Calculated properties

According to r2SCAN meta-GGA, hexagonal magnesium zirconium nitride MgZrN₂ (P6₃/mmc, No. 194) has a volume of 11.3 Å³/atom.

At the r2SCAN+rVV10 level, monoclinic platinum selenide PtSe₄ (P2₁/c, No. 14) shows a volume of 22.8 Å³/atom.